Computed values

According to HSE06, a (10-10) film of ScCoGe (about 11 Å thick (on the ordered crystal's own axes)) has a calculated band gap of 0.00 eV.
At the r2SCAN+rVV10 level, the neutral point defect C_i in BiSn3Cu2Au2 (No. 156) (32-atom cell) shows a density of states within about 0.4 eV of the Fermi level of 0.374 states/eV per atom.
At the r2SCAN level, the neutral point defect V_Zr (site 3 of 6) in Zr2CN (No. 156) (36-atom cell) shows a mean outward shift of the defect site's first shell of neighbours of 0.143 Å and a largest shift of a host atom of 0.161 Å.
At the r2SCAN level, a neutral Y vacancy (next to 3 Ge) in Y8AuGe5 (I-4) (28-atom cell, from the pure elements) shows a formation energy of 3.00 eV.
According to PBEsol, a neutral Al vacancy (site 2 of 3) in Hf2CoAl8 (P4/mmm) (33-atom cell, from the pure elements) has a formation energy of 1.55 eV.
According to r2SCAN+rVV10, the neutral point defect Mn_Al in WMnAl2O8 (No. 65) (48-atom cell) has a calculated widest gap near the Fermi level of 0.765 eV and a calculated gap between filled and empty levels of 0.033 eV.
At the rVV10 level, a 2D sheet of Sn3Ge2S5Se5 (No. 8) (1 layer) (remark: doubtful) shows an electron affinity of 5.67 eV.
At the r2SCAN level, Mo substituting for Ta in TaO2F (Ima2) (1 in 8) (remark: doubtful) shows a net spin moment of the cell of 1 μB.